First-principles data

rock-salt MgO with 1 Zn for Mg in 16 formula units, stress-free, space group Im-3m, pseudocubic axes a ≤ b ≤ c | r²SCAN+rVV10 (remark: this method missed its lab check) | soft-mode frequency along the a axis: 398 cm-1 | soft-mode frequency ω_s in the b direction: 398 cm-1 | soft TO mode frequency for E ∥ c: 398 cm-1 | ratio of the soft-mode dielectric strength to the ionic permittivity along a: 0.20 | soft-mode share of the b-axis lattice permittivity: 0.20 | Δε_soft/ε_ion along c: 0.20
wurtzite ZnO, substitutional vanadium impurity at the Zn site, charge +1, spin 1, about C3v symmetry, nucleus: Zn with 4 O at 1.95 to 2.02 Å, 3.27 Å from the atom with the most spin, mean of 6 alike | DD-PBE0 on HSE06 geometries (remark: the isotropic part lacks core polarization) | isotropic part of the zinc-67 hyperfine coupling: 2.79 MHz | axial component (A∥ − A_iso)/2 of the ⁶⁷Zn hyperfine tensor: 0.20 MHz
amorphous ternary oxide containing indium and gallium in a mole ratio of 3 to 1, O atom (neighbours Ga at 1.85 Å (which has 4 O), In at 2.12 Å (5 O), In at 2.14 Å (7 O)), defect-free, quenched sample 5, 1 eV broadening, energy scale calibrated to ZnO's measured peak | LAK with a full core hole on r²SCAN geometries (remark: such values missed their lab check; a learned potential made the glass) | onset energy of the oxygen K-edge NEXAFS spectrum at the 0.25 Mb level: 531.89 eV | normalized first moment of the O K-edge XAS spectrum over 528–548 eV: 538.56 eV | position of the 1st of 3 absorption peaks at the O K edge: 533.4 eV | O K-edge NEXAFS peak energy (2nd peak out of 3): 536.3 eV | hν at O K-edge XAS peak 3 of 3: 540.4 eV
gaseous SbCl2(OtBu)⁻, doublet, anion of: (tert-butoxo)dichloroantimony | ωB97X-D3(BJ) | Hirshfeld charge q(Sb): 0.27 e | charge on each chlorine atom by Hirshfeld partitioning: -0.46 e | total Hirshfeld charge of the OC(CH₃)₃ fragment: -0.36 e | Hirshfeld spin on Sb: 0.80 | spin population (Hirshfeld) of each chlorine atom: 0.06 | spin population on t-BuO (Hirshfeld): 0.09